Relaxed structures from a DFT study of interstitial H in amorphous In-Hf-Zn oxide (In:Hf:Zn = 3:1:2)

They can include metastable forms and reference structures, such as a clean host or a free molecule. Learned potentials proposed many of the starting structures, and made any amorphous part.

A periodic cell (HHf10In30O85Zn20, charge +1), relaxed in HSE06:
146
Lattice="12.2939 0 0 0 12.2939 0 0 0 12.2939" pbc="T T T"
O 7.314 2.221 0.079
Zn 3.843 5.568 0.125
O 3.982 9.356 0.109
In 11.598 1.819 0.161
Zn 2.471 8.049 0.178
In 5.086 1.961 0.345
O 3.016 1.401 0.409
O 8.21 5.246 0.361
Zn 9.079 8.39 0.439
In 3.273 11.391 0.488
O 5.229 4.239 0.676
O 2.114 4.464 0.678
O 11.389 6.655 0.686
H 7.492 1.613 0.82
O 5.373 11.989 0.862
O 7.327 9.158 1.047
Zn 11.96 10.782 1.071
In 8.586 3.547 1.451
In 5.611 7.826 1.557
O 11.089 0.279 1.652
Zn 2.172 2.668 1.658
O 3.694 6.813 1.653
Zn 9.097 0.033 1.834
O 1.295 7.831 1.797
O 0.089 2.651 1.935
O 8.501 1.794 2.406
O 5.433 2.006 2.379
Hf 11.62 7.609 2.446
O 9.502 7.922 2.371
O 2.79 10.763 2.424
In 2.115 5.69 2.451
O 11.756 9.627 2.564
O 6.726 6.421 2.717
Zn 5.956 0.177 2.825
In 5.34 4.028 2.903
O 9.618 4.55 2.981
O 7.784 11.459 3.034
O 3.065 3.872 3.068
Zn 11.492 4.114 3.089
Zn 8.656 6.27 3.096
In 2.783 8.646 3.082
Zn 8.216 9.492 3.063
O 0.146 5.768 3.324
Hf 11.932 1.186 3.419
O 4.837 8.601 3.364
O 1.956 1.288 3.54
Hf 2.482 11.744 4.141
O 0.322 11.782 4.139
O 7.024 3.657 4.251
O 2.373 6.884 4.257
O 10.212 0.943 4.425
In 8.598 2.374 4.417
O 4.747 11.849 4.406
O 12.147 2.908 4.548
O 4.995 5.218 4.645
O 11.764 7.924 4.557
O 1.669 9.723 4.562
Zn 5.305 10 4.632
Hf 11.758 9.982 4.551
O 9.722 10.061 4.61
In 6.273 6.989 4.692
In 2.585 2.883 4.816
O 7.048 9.057 4.756
Zn 8.812 11.791 4.879
O 8.436 6.772 5.113
Hf 0.627 6.454 5.386
O 4.457 2.261 5.547
Zn 3.59 6.17 5.606
O 7.678 0.857 5.752
O 2.039 4.867 5.95
In 5.874 3.771 6.021
In 8.675 8.879 6.099
O 3.913 9.433 6.053
O 9.4 3.29 6.222
O 2.353 11.675 6.189
In 5.522 0.535 6.28
In 9.198 5.422 6.442
O 11.456 5.41 6.376
In 11.49 2.838 6.484
O 1.642 2.306 6.62
O 5.131 7.025 6.552
Hf 2.019 9.636 6.617
O 12.145 10.203 6.621
O 1.421 7.667 6.78
O 7.113 5.021 7.201
O 9.061 10.884 7.159
O 6.011 10.989 7.328
O 9.923 8.064 7.486
In 5.225 8.95 7.521
In 8.53 1.695 7.639
O 6.388 2.286 7.593
Zn 10.905 11.543 7.62
In 2.339 0.715 7.725
O 10.726 1.184 7.657
O 4.239 4.32 7.673
Hf 2.18 3.96 7.816
O 7.273 8.682 7.878
Zn 11.518 8.95 8.034
O 4.34 0.683 8.124
O 0.026 3.5 8.289
In 5.505 5.959 8.406
O 9.581 5.652 8.505
In 11.66 5.575 8.568
Hf 7.622 10.742 8.568
O 2.123 9.726 8.657
O 1.639 5.491 8.93
Hf 4.963 2.629 9.023
Zn 7.983 4.58 8.968
O 4.331 7.788 9.104
O 1.01 0.377 9.22
O 12.185 7.571 9.194
In 8.724 7.652 9.204
O 8.119 0.259 9.253
O 2.889 2.66 9.271
Zn 11.848 1.78 9.368
O 8.713 2.92 9.36
In 2.093 7.583 9.369
O 11.554 10.574 9.385
O 7.182 6.297 9.7
Zn 4.793 11.955 9.797
O 5.599 4.289 9.97
O 8.664 9.727 9.993
Hf 1.213 10.817 10.223
O 5.968 10.439 10.252
O 5.268 1.475 10.606
O 3.064 11.731 10.645
O 11.736 5.352 10.651
O 10.673 0.806 10.802
Zn 2.265 1.409 10.838
Zn 4.917 8.638 10.822
In 10.05 11.027 10.841
In 8.669 1.565 10.879
O 0.666 2.582 11.057
In 1.297 4.662 11.095
O 9.59 7.309 11.117
O 1.25 8.876 11.072
O 2.552 6.466 11.187
In 11.673 7.907 11.244
In 6.513 5.345 11.532
In 10.127 5.34 11.866
O 5.517 7.089 11.903
O 0.962 11.454 12.141
O 10.032 3.209 12.245
O 10.71 9.609 12.226
In 6.768 10.812 12.192
O 8.543 11.942 12.174

A periodic cell (HHf10In30O85Zn20, charge -1), relaxed in r2SCAN:
146
Lattice="12.2939 0 0 0 12.2939 0 0 0 12.2939" pbc="T T T"
In 11.608 1.646 0.114
O 10.166 3.238 0.086
Zn 3.843 5.656 0.198
Zn 2.287 8.177 0.246
O 3.901 9.302 0.21
In 5.273 1.992 0.428
O 3.118 1.409 0.46
O 8.268 5.337 0.584
O 11.562 6.653 0.618
Zn 9.014 8.297 0.565
In 3.509 11.426 0.596
O 2.136 4.485 0.701
O 5.138 4.239 0.777
O 5.495 12.043 0.993
Zn 11.726 10.826 1.072
In 8.533 3.388 1.364
O 7.384 9.069 1.381
Zn 2.232 2.661 1.681
In 5.674 7.727 1.726
Zn 8.917 0.083 1.81
O 10.924 0.291 1.753
O 0.148 2.569 1.898
O 3.778 6.759 1.857
O 1.35 7.762 1.892
O 9.599 7.581 2.337
O 2.723 10.746 2.392
O 8.25 1.75 2.474
O 5.364 2.082 2.505
In 2.107 5.684 2.512
Hf 11.623 7.524 2.46
O 11.762 9.561 2.497
Zn 6.048 0.319 2.913
O 6.668 6.227 2.85
Zn 11.5 4.033 3.017
In 5.355 4.146 2.968
O 3.03 3.88 3.113
O 9.58 4.279 3.097
Zn 8.621 6.051 3.089
In 2.857 8.614 3.136
Zn 8.086 9.602 3.156
O 7.739 11.541 3.192
Hf 11.939 1.173 3.41
O 0.1 5.71 3.354
O 1.973 1.255 3.546
O 4.89 8.642 3.519
O 0.305 11.749 4.087
Hf 2.519 11.728 4.138
O 2.342 6.88 4.348
In 8.639 2.522 4.382
O 6.997 3.756 4.374
O 4.662 11.863 4.384
O 10.254 1.051 4.489
O 12.271 2.929 4.528
O 9.722 10.032 4.465
Hf 11.76 9.963 4.493
O 11.755 7.912 4.575
O 1.688 9.701 4.582
In 2.49 2.892 4.832
O 4.905 5.257 4.765
In 6.262 6.962 4.821
O 7.085 8.98 4.776
Zn 5.396 10.072 4.872
Zn 8.861 11.864 4.939
O 8.462 6.721 5.1
Hf 0.6 6.464 5.438
O 4.376 2.294 5.606
O 7.697 1 5.735
Zn 3.538 6.214 5.742
O 1.989 4.89 6.05
In 8.773 8.795 6.001
In 5.813 3.808 6.1
In 5.53 0.611 6.203
O 3.885 9.444 6.207
O 2.277 11.685 6.192
O 9.441 3.335 6.255
O 11.435 5.42 6.416
In 11.531 2.834 6.458
In 9.175 5.421 6.495
O 12.107 10.202 6.585
O 1.581 2.318 6.652
O 5.078 7.03 6.696
Hf 1.976 9.665 6.662
O 6.206 10.968 6.743
O 1.355 7.682 6.857
O 9.168 10.976 6.916
O 7.092 5.059 7.281
O 9.956 8.071 7.488
O 10.74 1.208 7.64
In 8.539 1.774 7.599
O 6.348 2.324 7.635
Zn 10.987 11.594 7.576
In 2.335 0.734 7.731
O 4.197 4.308 7.729
In 5.204 8.961 7.676
O 7.302 8.682 7.771
Hf 2.147 3.961 7.884
O 4.351 0.621 8.09
Zn 11.521 8.974 8.058
Hf 7.665 10.82 8.215
O 0.006 3.525 8.31
In 5.459 5.93 8.542
In 11.637 5.596 8.593
O 9.551 5.724 8.552
O 2.015 9.753 8.718
Zn 8.002 4.617 9.046
O 1.654 5.488 9.043
O 8.007 0.27 9.12
Hf 4.942 2.602 9.066
O 0.928 0.381 9.156
In 8.656 7.694 9.215
O 2.87 2.56 9.261
O 8.732 2.947 9.334
O 12.173 7.599 9.272
O 4.295 7.731 9.264
O 5.657 10.444 9.285
Zn 11.78 1.833 9.382
In 2.058 7.631 9.427
O 11.459 10.584 9.355
O 7.163 6.258 9.824
O 8.601 9.831 9.755
Zn 4.623 12.007 9.826
O 5.452 4.278 10.048
H 5.956 10.061 10.157
Hf 1.058 10.939 10.278
O 5.272 1.404 10.631
O 11.644 5.251 10.627
O 10.489 0.897 10.702
In 9.911 11.099 10.794
O 2.949 11.74 10.811
In 8.435 1.567 10.855
Zn 2.277 1.472 10.956
O 0.671 2.582 11.056
Zn 4.815 8.344 11.078
In 1.218 4.72 11.187
O 9.527 7.337 11.163
O 1.091 9.084 11.232
O 2.474 6.615 11.302
In 11.559 8.031 11.272
In 6.577 5.067 11.665
In 10.136 5.351 11.963
O 0.368 11.816 11.98
O 7.229 2.764 12.066
O 5.55 6.881 12.078
O 10.491 9.666 12.244
In 6.729 10.618 12.236
O 8.44 12.011 12.172

A periodic cell (HHf10In30O85Zn20, charge -1), relaxed in HSE06:
146
Lattice="12.2939 0 0 0 12.2939 0 0 0 12.2939" pbc="T T T"
In 11.6 1.662 0.119
O 10.248 3.307 0.157
Zn 3.852 5.665 0.215
Zn 2.271 8.186 0.222
O 3.852 9.328 0.171
In 5.29 1.987 0.427
O 3.138 1.421 0.466
O 8.275 5.311 0.539
O 11.63 6.682 0.557
Zn 9.023 8.307 0.579
In 3.502 11.426 0.59
O 2.138 4.501 0.707
O 5.168 4.238 0.785
O 5.481 12.03 0.984
Zn 11.714 10.84 1.071
In 8.565 3.385 1.336
O 7.394 9.059 1.407
O 10.916 0.3 1.747
Zn 2.232 2.67 1.677
Zn 8.893 0.1 1.796
In 5.692 7.706 1.775
O 0.165 2.546 1.911
O 3.812 6.731 1.886
O 1.388 7.762 1.891
O 9.659 7.487 2.274
Hf 11.664 7.51 2.432
O 2.686 10.784 2.375
O 8.278 1.776 2.466
O 5.377 2.079 2.493
In 2.142 5.684 2.529
O 11.761 9.547 2.484
Zn 5.986 0.291 2.918
O 6.695 6.239 2.898
Zn 11.507 4.027 3.015
In 5.365 4.123 2.975
O 3.039 3.873 3.126
O 9.583 4.266 3.098
Zn 8.648 6.035 3.095
In 2.855 8.636 3.123
Zn 7.995 9.638 3.193
O 7.718 11.565 3.206
O 0.131 5.7 3.331
Hf 11.934 1.168 3.416
O 4.867 8.762 3.427
O 1.953 1.256 3.591
O 0.288 11.733 4.079
Hf 2.5 11.721 4.141
O 2.358 6.893 4.346
In 8.643 2.526 4.372
O 6.998 3.746 4.377
O 4.639 11.863 4.397
O 10.242 1.041 4.487
O 12.237 2.916 4.542
O 11.774 7.899 4.545
Hf 11.749 9.944 4.479
O 9.707 10.004 4.464
O 1.692 9.704 4.58
In 2.521 2.881 4.839
O 4.931 5.241 4.771
O 7.055 8.92 4.805
In 6.35 6.869 4.903
Zn 5.365 10.049 4.892
Zn 8.854 11.877 4.94
O 8.51 6.709 5.124
Hf 0.617 6.46 5.431
O 4.4 2.291 5.596
O 7.692 1.024 5.744
Zn 3.557 6.209 5.724
In 8.77 8.803 6.005
In 5.827 3.789 6.104
O 2.002 4.895 6.051
In 5.53 0.611 6.207
O 3.881 9.432 6.24
O 2.264 11.676 6.202
O 9.451 3.337 6.251
O 11.447 5.451 6.433
In 11.524 2.811 6.462
In 9.214 5.412 6.507
O 1.611 2.326 6.648
O 12.095 10.185 6.575
O 5.094 7.018 6.701
Hf 1.963 9.66 6.664
O 6.204 10.98 6.725
O 1.343 7.685 6.843
O 9.152 10.971 6.901
O 7.092 5.072 7.253
O 9.927 8.095 7.509
O 10.73 1.205 7.639
In 8.535 1.78 7.592
O 6.341 2.332 7.638
Zn 10.972 11.584 7.576
In 2.331 0.736 7.723
O 4.198 4.309 7.742
In 5.195 8.939 7.694
O 7.285 8.691 7.776
Hf 2.141 3.965 7.889
O 4.34 0.642 8.085
Zn 11.524 8.958 8.058
Hf 7.649 10.813 8.202
O 0.007 3.519 8.285
O 9.557 5.728 8.547
In 5.462 5.924 8.543
In 11.641 5.59 8.602
O 1.996 9.729 8.719
Zn 8.002 4.623 9.026
O 1.646 5.489 9.05
O 7.995 0.268 9.095
O 0.917 0.371 9.123
Hf 4.937 2.613 9.064
In 8.647 7.704 9.219
O 2.87 2.572 9.265
O 8.693 2.935 9.329
O 12.173 7.585 9.283
O 4.302 7.722 9.276
O 5.646 10.462 9.267
Zn 11.779 1.83 9.392
In 2.057 7.626 9.444
O 11.441 10.584 9.361
O 8.594 9.843 9.748
O 7.162 6.268 9.811
Zn 4.606 12.022 9.822
O 5.481 4.285 10.045
H 5.949 10.086 10.13
Hf 1.046 10.951 10.273
O 5.272 1.415 10.629
O 11.625 5.183 10.609
O 10.451 0.912 10.726
In 8.381 1.53 10.82
In 9.893 11.108 10.794
O 2.931 11.762 10.81
Zn 2.285 1.489 10.972
O 0.671 2.58 11.068
Zn 4.862 8.368 11.103
In 1.195 4.742 11.215
O 9.534 7.352 11.156
O 1.072 9.098 11.221
O 2.468 6.609 11.301
In 11.542 8.08 11.252
In 6.574 5.086 11.665
In 10.163 5.389 11.977
O 0.349 11.824 11.961
O 7.251 2.727 12.071
O 5.563 6.891 12.112
O 10.477 9.687 12.237
In 6.707 10.588 12.244
O 8.407 11.987 12.162

A periodic cell (HHf10In30O85Zn20, charge -1), relaxed in r2SCAN:
146
Lattice="12.2939 0 0 0 12.2939 0 0 0 12.2939" pbc="T T T"
O 10.062 3.121 0.02
In 11.645 1.619 0.099
Zn 3.84 5.663 0.086
Zn 2.426 8.136 0.233
O 4.059 9.327 0.16
In 5.244 2.002 0.347
O 3.101 1.376 0.45
Zn 9.028 8.305 0.464
O 8.236 5.305 0.576
In 3.531 11.414 0.569
O 5.129 4.288 0.736
O 2.125 4.45 0.679
O 11.384 6.604 0.73
O 5.53 12.037 0.931
O 7.331 9.118 1.101
Zn 11.789 10.787 1.082
In 8.449 3.355 1.367
In 5.595 7.802 1.566
O 10.979 0.288 1.742
Zn 2.234 2.654 1.659
O 3.646 6.861 1.677
Zn 9.013 0.082 1.835
O 1.244 7.831 1.841
O 0.127 2.592 1.88
O 5.357 2.081 2.425
In 2.06 5.692 2.432
O 9.448 7.821 2.409
O 2.737 10.758 2.379
O 8.199 1.702 2.491
Hf 11.563 7.592 2.478
O 11.683 9.623 2.557
O 6.617 6.325 2.763
Zn 6.129 0.352 2.856
In 5.324 4.143 2.929
Zn 11.468 4.058 3.003
O 9.541 4.317 3.031
Zn 8.569 6.107 3.046
O 3.026 3.9 3.081
In 2.79 8.62 3.113
Zn 8.208 9.446 3.089
O 7.784 11.413 3.057
O 0.07 5.736 3.33
Hf 11.952 1.197 3.409
O 4.852 8.627 3.386
O 1.983 1.266 3.536
Hf 2.515 11.734 4.138
O 0.305 11.784 4.141
O 6.971 3.746 4.318
O 2.335 6.859 4.268
O 10.228 1.07 4.419
In 8.633 2.547 4.384
O 4.72 11.863 4.377
O 12.236 2.95 4.515
O 1.639 9.715 4.55
O 11.734 7.924 4.573
Hf 11.739 9.994 4.555
O 9.707 10.123 4.635
O 4.904 5.257 4.729
Zn 5.33 10.03 4.689
In 2.531 2.905 4.816
In 6.242 6.986 4.767
O 7.05 9.04 4.755
Zn 8.823 11.884 4.804
O 8.412 6.746 5.067
Hf 0.592 6.437 5.393
O 4.401 2.258 5.585
O 7.71 0.935 5.698
Zn 3.538 6.247 5.698
O 2.001 4.879 5.998
O 3.869 9.41 6.008
In 5.811 3.793 6.078
In 8.626 8.954 6.148
In 5.549 0.553 6.247
O 9.414 3.349 6.239
O 2.316 11.662 6.182
O 11.441 5.405 6.403
In 11.503 2.851 6.45
In 9.177 5.479 6.47
O 1.595 2.308 6.624
O 5.079 7.077 6.645
Hf 1.992 9.627 6.621
O 12.114 10.175 6.61
O 1.401 7.643 6.779
O 6.205 11.009 7.082
O 7.082 5.059 7.245
O 9.087 10.88 7.236
O 9.89 8.043 7.474
O 10.735 1.171 7.591
In 8.54 1.692 7.602
O 6.376 2.29 7.617
In 5.107 9.045 7.646
Zn 10.922 11.542 7.611
In 2.348 0.721 7.712
O 4.213 4.298 7.684
Hf 2.182 3.947 7.838
O 7.207 8.682 7.944
O 4.354 0.609 8.11
Zn 11.485 8.932 8.054
O 0.006 3.489 8.305
O 9.565 5.686 8.538
In 5.458 5.942 8.496
In 11.639 5.549 8.605
Hf 7.59 10.771 8.577
O 1.894 9.668 8.671
H 4.244 10.258 8.732
Zn 7.992 4.568 8.978
O 1.638 5.452 8.998
Hf 4.955 2.535 9.075
O 0.971 0.345 9.158
O 8.021 0.301 9.249
O 2.874 2.573 9.246
O 4.261 7.64 9.224
In 8.673 7.649 9.244
O 12.167 7.56 9.247
Zn 11.817 1.78 9.336
O 8.811 2.944 9.28
O 11.48 10.551 9.345
In 2.066 7.583 9.412
Zn 4.624 11.704 9.726
O 7.182 6.202 9.791
O 5.46 4.24 10.024
O 8.672 9.739 9.998
Hf 1.082 10.86 10.249
O 6.021 10.393 10.358
O 5.176 1.315 10.614
O 10.566 0.874 10.671
O 11.686 5.307 10.686
Zn 4.972 8.57 10.849
In 10.057 11.072 10.848
O 2.934 11.679 10.812
Zn 2.318 1.403 10.9
In 8.574 1.649 10.877
O 0.702 2.539 11.042
In 1.262 4.635 11.127
O 9.559 7.251 11.153
O 1.148 9.011 11.235
O 2.413 6.546 11.276
In 11.631 7.891 11.299
In 6.558 5.129 11.615
In 10.101 5.265 11.947
O 5.522 6.971 11.923
O 0.329 11.748 11.943
O 7.208 2.727 12.038
In 6.862 10.801 12.22
O 8.562 12.024 12.181
O 10.587 9.573 12.258

A periodic cell (HHf10In30O85Zn20, charge -1), relaxed in HSE06:
146
Lattice="12.2939 0 0 0 12.2939 0 0 0 12.2939" pbc="T T T"
O 10.099 3.161 0.029
In 11.636 1.639 0.1
Zn 3.843 5.661 0.109
O 4.017 9.338 0.129
Zn 2.413 8.133 0.221
In 5.262 1.993 0.352
O 3.119 1.384 0.462
O 8.238 5.291 0.529
Zn 9.03 8.316 0.467
In 3.519 11.41 0.566
O 2.124 4.465 0.687
O 11.404 6.637 0.693
O 5.16 4.285 0.751
O 5.512 12.015 0.926
O 7.326 9.12 1.102
Zn 11.777 10.803 1.08
In 8.478 3.363 1.34
In 5.598 7.791 1.595
O 10.98 0.3 1.733
Zn 2.23 2.66 1.657
O 3.656 6.849 1.69
Zn 8.997 0.102 1.82
O 1.262 7.838 1.843
O 0.131 2.584 1.889
O 5.376 2.062 2.418
In 2.085 5.693 2.449
O 9.47 7.814 2.396
O 2.707 10.79 2.368
O 8.248 1.739 2.485
Hf 11.583 7.594 2.464
O 11.688 9.619 2.553
O 6.641 6.367 2.797
Zn 6.059 0.296 2.871
In 5.328 4.101 2.941
Zn 11.47 4.062 3.009
O 9.544 4.333 3.011
O 3.035 3.893 3.093
Zn 8.59 6.116 3.054
In 2.78 8.637 3.104
Zn 8.188 9.446 3.099
O 7.777 11.42 3.054
O 0.092 5.736 3.313
O 4.819 8.717 3.315
Hf 11.949 1.197 3.412
O 1.968 1.271 3.572
Hf 2.498 11.729 4.142
O 0.297 11.777 4.136
O 6.97 3.732 4.319
O 2.346 6.87 4.266
O 10.222 1.062 4.415
In 8.636 2.55 4.376
O 4.716 11.852 4.39
O 12.201 2.941 4.528
Hf 11.735 9.984 4.55
O 11.749 7.919 4.555
O 1.642 9.721 4.551
O 9.701 10.113 4.641
O 4.929 5.241 4.726
Zn 5.316 9.999 4.707
In 2.566 2.894 4.824
In 6.311 6.921 4.824
O 7.045 8.998 4.77
Zn 8.819 11.896 4.783
O 8.444 6.72 5.083
Hf 0.604 6.434 5.388
O 4.429 2.251 5.574
O 7.71 0.947 5.705
Zn 3.558 6.242 5.677
O 2.014 4.882 5.995
O 3.863 9.393 6.03
In 5.824 3.778 6.081
O 9.419 3.352 6.227
In 8.62 8.979 6.163
O 2.311 11.655 6.189
In 5.553 0.55 6.258
O 11.45 5.429 6.416
In 11.488 2.834 6.452
In 9.204 5.47 6.48
O 1.631 2.31 6.62
O 5.099 7.07 6.641
Hf 1.985 9.623 6.626
O 12.106 10.164 6.605
O 1.391 7.645 6.769
O 6.195 11.015 7.089
O 7.078 5.063 7.226
O 9.07 10.878 7.238
O 9.866 8.058 7.488
O 10.724 1.172 7.588
In 8.534 1.69 7.596
O 6.37 2.289 7.617
Zn 10.906 11.536 7.613
In 2.352 0.719 7.707
O 4.215 4.293 7.691
In 5.101 9.034 7.655
Hf 2.176 3.948 7.839
O 7.195 8.693 7.949
O 4.348 0.617 8.115
Zn 11.484 8.919 8.055
O 0.006 3.482 8.279
O 9.569 5.686 8.533
In 5.458 5.937 8.489
In 11.64 5.539 8.61
Hf 7.576 10.768 8.587
O 1.888 9.647 8.674
H 4.251 10.22 8.757
Zn 7.983 4.575 8.962
O 1.628 5.446 9.005
O 0.968 0.336 9.132
Hf 4.95 2.545 9.072
O 8.018 0.303 9.236
O 2.874 2.584 9.247
O 4.254 7.615 9.219
In 8.665 7.654 9.241
Zn 11.825 1.773 9.34
O 8.781 2.937 9.268
O 12.161 7.545 9.257
O 11.47 10.552 9.349
In 2.057 7.573 9.421
Zn 4.625 11.721 9.745
O 7.175 6.218 9.778
O 5.491 4.244 10.018
O 8.677 9.745 9.989
Hf 1.075 10.867 10.245
O 6.029 10.41 10.37
O 5.16 1.337 10.621
O 10.55 0.884 10.684
O 11.675 5.254 10.67
In 10.048 11.082 10.844
O 2.922 11.692 10.816
Zn 2.334 1.416 10.916
In 8.558 1.637 10.852
Zn 4.95 8.564 10.851
O 0.71 2.54 11.055
In 1.249 4.646 11.145
O 9.562 7.265 11.14
O 1.132 9.014 11.224
O 2.413 6.54 11.272
In 11.611 7.937 11.284
In 6.549 5.155 11.611
In 10.114 5.292 11.943
O 5.525 6.981 11.948
O 0.318 11.751 11.924
O 7.23 2.682 12.048
O 10.575 9.595 12.25
In 6.856 10.796 12.231
O 8.548 12.011 12.172

A periodic cell (HHf10In30O85Zn20, charge -1), relaxed in r2SCAN:
146
Lattice="12.2939 0 0 0 12.2939 0 0 0 12.2939" pbc="T T T"
O 10.108 3.191 0.025
O 3.881 9.429 0.018
In 11.613 1.64 0.078
Zn 3.872 5.786 0.132
Zn 2.353 8.244 0.132
O 3.123 1.447 0.43
In 5.27 2.015 0.393
Zn 9.055 8.325 0.528
In 3.471 11.495 0.503
O 8.25 5.34 0.579
O 11.58 6.612 0.579
O 2.175 4.51 0.69
O 5.145 4.345 0.766
Zn 11.758 10.819 1.036
O 5.472 12.04 1.004
In 8.502 3.377 1.345
O 7.437 9.071 1.366
Zn 2.227 2.693 1.65
In 5.804 7.681 1.636
O 10.941 0.283 1.73
Zn 8.93 0.071 1.819
O 1.368 7.762 1.771
O 0.143 2.578 1.86
O 3.848 6.892 1.876
O 9.646 7.56 2.284
O 2.687 10.804 2.319
Hf 11.657 7.517 2.409
O 8.253 1.742 2.475
O 5.394 2.125 2.465
In 2.171 5.716 2.462
O 11.777 9.561 2.47
H 4.857 10.04 2.538
Zn 6.064 0.358 2.896
In 5.369 4.176 2.946
O 6.681 6.27 2.919
Zn 11.523 4.047 2.987
Zn 8.657 6.06 3.03
In 2.798 8.663 3.026
O 4.891 9.208 3.037
O 3.055 3.9 3.09
O 9.597 4.277 3.052
Zn 8.033 9.584 3.18
O 7.728 11.53 3.203
O 0.157 5.714 3.313
Hf 11.942 1.172 3.38
O 1.966 1.268 3.512
Hf 2.521 11.745 4.104
O 0.3 11.755 4.085
O 2.404 6.938 4.281
In 8.655 2.54 4.373
O 7.021 3.797 4.365
O 4.671 11.85 4.361
O 10.261 1.049 4.48
O 12.271 2.93 4.497
O 11.798 7.912 4.523
O 1.7 9.721 4.522
O 9.694 10.026 4.484
Hf 11.742 9.959 4.466
In 2.5 2.902 4.798
O 4.91 5.228 4.771
O 6.978 8.848 4.758
In 6.474 6.693 5.047
Zn 5.448 10.094 4.987
Zn 8.846 11.866 4.952
O 8.602 6.728 5.071
Hf 0.639 6.46 5.389
O 4.379 2.257 5.566
O 7.682 1.008 5.711
Zn 3.559 6.252 5.705
O 2.024 4.894 5.997
In 8.705 8.858 6.046
In 5.805 3.748 6.089
O 3.902 9.38 6.122
In 5.526 0.59 6.198
O 9.468 3.325 6.241
O 2.316 11.672 6.158
In 11.533 2.731 6.421
O 11.493 5.455 6.398
In 9.294 5.424 6.466
O 12.106 10.164 6.548
O 1.597 2.295 6.609
Hf 1.99 9.655 6.61
O 5.075 7.015 6.702
O 1.401 7.67 6.802
O 6.181 10.948 6.767
O 9.047 10.93 6.981
O 7.094 5.126 7.144
O 9.943 8.049 7.462
O 10.698 1.142 7.601
In 8.533 1.705 7.591
O 6.357 2.325 7.635
Zn 10.904 11.517 7.571
In 2.36 0.714 7.712
O 4.206 4.269 7.697
In 5.145 8.95 7.716
Hf 2.16 3.941 7.837
O 7.279 8.629 7.768
Zn 11.527 8.926 8.019
O 4.378 0.583 8.083
O 0.002 3.476 8.254
Hf 7.534 10.751 8.373
O 9.577 5.686 8.53
In 5.416 5.906 8.542
In 11.667 5.546 8.579
O 2.038 9.76 8.656
Zn 7.994 4.589 8.93
O 1.659 5.445 9.017
O 0.879 0.352 9.054
Hf 4.942 2.553 9.072
O 7.967 0.24 9.16
O 2.869 2.53 9.209
O 12.195 7.558 9.229
O 4.251 7.664 9.245
In 8.668 7.655 9.19
Zn 11.785 1.808 9.339
O 8.717 2.928 9.286
O 11.447 10.545 9.321
In 2.077 7.612 9.4
O 5.615 10.209 9.427
O 7.173 6.196 9.765
O 8.615 9.779 9.798
Zn 4.688 11.861 9.789
O 5.417 4.255 10.041
Hf 1.06 10.941 10.208
O 5.25 1.343 10.621
O 11.635 5.191 10.607
O 10.511 0.887 10.655
O 2.923 11.811 10.713
In 9.93 11.091 10.78
Zn 2.297 1.486 10.91
In 8.471 1.594 10.856
Zn 5.043 8.679 10.889
O 0.688 2.578 11.037
O 9.541 7.309 11.136
O 1.085 9.081 11.149
In 1.221 4.723 11.191
In 11.58 7.998 11.232
O 2.429 6.6 11.289
In 6.568 5.117 11.615
In 10.124 5.33 11.941
O 5.552 7.006 11.948
O 0.38 11.804 11.933
O 7.205 2.779 12.037
O 10.529 9.647 12.214
In 6.756 10.672 12.189
O 8.483 12.041 12.169
